Computed values

Rh2Ge3Te3 (R-3), (31-42) surface by r²SCAN+rVV10 -> surface energy per unit area 1.09 J m⁻²
YPt3Cu6Au3 (Imm2), (013) surface by DFT-r2SCAN -> surface energy per unit area 1.48 J m⁻²
(112)-oriented intermetallic Co₅Ir₂ surface (#12) by DFT-r2SCAN -> surface energy per unit area 2.20 J m⁻²
barium silver scandium oxide Ba₂AgScO₄ (#123), (110) surface by DFT-r2SCAN (remark: may be polar) -> surface energy per unit area 1.76 J m⁻²
(211)-oriented intermetallic Hf₂In₄Sn surface (#127) by DFT-PBEsol -> surface energy per unit area 1.20 J m⁻²
indium gallium telluride InGaTe₂ (#160), (022̄1) surface by r²SCAN+rVV10 (remark: may be polar) -> surface energy per unit area 0.36 J m⁻²
tantalum vanadium gold carbide Ta₂VAu₂C₂ (#166), (0001) surface by DFT-r2SCAN -> surface energy per unit area 1.10 J m⁻²
chromium nitride Cr₃N₄ (#187), (101̄0) surface by DFT-r2SCAN -> surface energy per unit area 1.99 J m⁻²
(331)-oriented intermetallic LiNi₂Al surface (#225) by DFT-r2SCAN -> surface energy per unit area 1.73 J m⁻²
molybdenum nitride Mo₂N (#63), (010) surface by DFT-r2SCAN -> surface energy per unit area 2.94 J m⁻²
strontium molybdenum oxide Sr₃MoO₆ (#148), (112̄0) surface by DFT-r2SCAN -> surface energy per unit area 0.81 J m⁻²
lanthanum yttrium oxide La₅Y₃O₁₂ (#24), (111) surface by DFT-r2SCAN -> surface energy per unit area 0.83 J m⁻²
(001)-oriented tetragonal SnO surface by DFT-r2SCAN -> surface energy per unit area 0.11 J m⁻²
magnesium platinum vanadium oxide Mg₅PtV₁₂O₃₆ (#2), (111̄) surface by DFT-r2SCAN -> surface energy per unit area 0.75 J m⁻²
BaSr2Mg2Cu2P4 (P-3m1), (10-14) surface by DFT-r2SCAN -> surface energy per unit area 0.79 J m⁻²
Ti2BN (Pmma), (301) surface by DFT-r2SCAN -> surface energy per unit area 2.66 J m⁻²
(331)-oriented Hf₃GeSi₅ surface (#22) by DFT-r2SCAN -> surface energy per unit area 1.72 J m⁻²
potassium strontium aluminum silicide K₂SrAl₄Si₄ (#139), (001) surface by DFT-r2SCAN -> surface energy per unit area 0.10 J m⁻²
silver titanium telluride Ag₂TiTe₃ (#12), (111̄) surface by r²SCAN+rVV10 (remark: perhaps lowered by a distortion) -> surface energy per unit area 0.26 J m⁻²
(111)-oriented intermetallic Ti₂WNi surface (#225), without spin polarization by DFT-PBEsol -> surface energy per unit area 2.69 J m⁻²
(011̄5)-oriented Ag₅Sb₄O₁₂ surface (#160), same facet, different termination by DFT-r2SCAN -> surface energy per unit area 0.86 J m⁻²
gadolinium chromium nitride GdCr₇N₁₆ (#187), (0001) surface by DFT-r2SCAN -> surface energy per unit area 1.24 J m⁻²
rhodium platinum antimonide RhPt₃Sb₄ (#164), (101̄0) surface by DFT-r2SCAN -> surface energy per unit area 0.70 J m⁻²
(101̄1)-oriented Tl₂(CN₂)₃ surface (#167) by DFT-r2SCAN -> surface energy per unit area 0.41 J m⁻²